Computed values

When BiSF (P21/m) is calculated with DFT-HSE06, the theoretical VBM–CBM gap is 2.3 eV.